Computed values

compound & symmetry & case & functional & remark & result \\
\hline
Cs2NaVF6 & R-3m & neutral V vacancy (site 2 of 2), 40-atom cell & LC-ωPBE & - & computed HOMO-LUMO gap 0.831 eV; total spin moment per cell 3 μB; largest on-site spin moment 1.023 μB \\
Bi3Te2Se & P-3m1 & neutral Se vacancy, 36-atom cell & HSE & - & computed HOMO-LUMO gap 0.140 eV \\
MnCu2TeO6 & R3 & neutral antisite Mn on the Te sublattice, 40-atom host supercell & DFT-LDA & doubtful & computed HOMO-LUMO gap 0.000 eV \\
In7N2P3As2 & Cm & Sn substituting for As (site 1 of 2), 25% Sn & B3LYP & - & computed HOMO-LUMO gap 0.000 eV \\
InGaAl3As5 & Cm & neutral As vacancy (site 4 of 5), 30-atom host supercell & HSE & - & computed HOMO-LUMO gap 0.000 eV \\
NaBa4B3N6 & Im-3m & neutral N self-interstitial, 28-atom host supercell & SCAN0 & - & computed HOMO-LUMO gap 3.179 eV; total spin moment per cell 1 μB; largest on-site spin moment 0.358 μB \\
V2AgO6 & P-1 & - & HSE & - & computed HOMO-LUMO gap 1.852 eV; largest on-site spin moment 0.551 μB \\
γ-WO3 & - & substitutional Mg impurity at the W site (site 1 of 2), site fraction 1/8 & DD-r²SCANH & doubtful: the k-mesh, or the interpolation on it, may be too coarse & computed HOMO-LUMO gap 0.559 eV \\
Ga7AlSb8 & R3m & neutral Sb vacancy (site 5 of 8), 48-atom host supercell & HSE & - & computed HOMO-LUMO gap 0.000 eV \\
ZrSe2 & P63/mmc & neutral Zr vacancy (site 2 of 2), 36-atom host supercell & r²SCAN+D3(BJ) & - & computed HOMO-LUMO gap 0.000 eV \\
Cs2TlSb & Imm2 & Si substituting for Sb, 1 in 9 & HSE & doubtful & computed HOMO-LUMO gap 0.000 eV \\
InGaAl4Sb6 & P1 & neutral antisite Sb on the Al sublattice (site 2 of 4), 24-atom host supercell & GGA-PBEsol & - & computed HOMO-LUMO gap 0.000 eV \\
Ta3Zn2N & P4132 & - & HSE & - & computed HOMO-LUMO gap 0.000 eV \\
MgSe & R3m & substitutional I impurity at the Se site (site 3 of 3), site fraction 1/12 & AK13 & - & computed HOMO-LUMO gap 2.926 eV \\
CdHg5STe5 & Cm & - & HSE & - & computed HOMO-LUMO gap 0.000 eV \\
Cs2MoF6 & P-3m1 & substitutional Ba impurity at the Cs site, site fraction 1/6 & r²SCAN+D3(BJ) & doubtful: the cell's symmetry or starting geometry may have kept it from a lower structure & computed HOMO-LUMO gap 0.000 eV \\